Simulation summary

* monoclinic intermetallic TiRhSn (Cm, monoclinic): HSE06 calculated bandgap energy 0.7 eV
* orthorhombic intermetallic Ba₂Pd₂Sn (Immm, orthorhombic): HSE06 calculated bandgap energy 0.0 eV
* monoclinic PbBi₄S₇ (lead bismuth sulfide) (Cm, monoclinic): HSE06 calculated bandgap energy 1.5 eV
* rhombohedral FrNdSe₂ (francium neodymium selenide) (R3̄m, rhombohedral): HSE06 (remark: 4f levels left out) calculated bandgap energy 2.5 eV
* monoclinic Li₂PbHgF₈ (lithium lead mercury fluoride) (C2/m, monoclinic): HSE06 calculated bandgap energy 3.6 eV
* orthorhombic NaLi₂RuH₅ (sodium lithium ruthenium hydride) (Immm, orthorhombic): HSE06 calculated bandgap energy 2.3 eV
* K2AgCuF6 (Fm-3m): HSE06 calculated bandgap energy 1.2 eV
* orthorhombic CaAg₂SnS₄ (calcium silver tin sulfide) (I222, orthorhombic): HSE06 calculated bandgap energy 1.3 eV
* sanguite (potassium trichloridocuprate(II)): HSE06 calculated bandgap energy 2.9 eV
* hexagonal barium hexagallate (BaGa₁₂O₁₉) (P6₃mc, hexagonal): HSE06 calculated bandgap energy 4.1 eV
* tetragonal EuAu₂Cl₈ (europium gold chloride) (I422, tetragonal): HSE06 calculated bandgap energy 0.3 eV
* tetragonal Cs₂TlCuF₆ (cesium thallium copper fluoride) (I4/mmm, tetragonal): r2SCAN+U calculated bandgap energy 0.1 eV
* trigonal Rb₃NiPu₂O₉ (rubidium nickel plutonium oxide) (P3̄m1, trigonal): HSE06 calculated bandgap energy 0.5 eV
* orthorhombic intermetallic CaPd₆Bi₆ (Immm, orthorhombic): r2SCAN calculated bandgap energy 0.0 eV
* monoclinic HgCd₅O₆ (mercury cadmium oxide) (C2/m, monoclinic): HSE06 calculated bandgap energy 0.3 eV
* Pt2AuB2 (I4/mmm): r2SCAN calculated bandgap energy 0.0 eV